Within r2SCAN meta-GGA, Be2Zn3S3Te2 in R3m is found to have a reciprocal of the direction-averaged inverse hole effective mass of 0.347 m₀.